Calculated properties

| Compound | Symmetry | Theory | Harmonic mean of the directional hole effective masses [m_e] |
|---|---|---|---|
| InGa3SeS3 | P3m1 | PBE+D3(BJ) | 0.355 |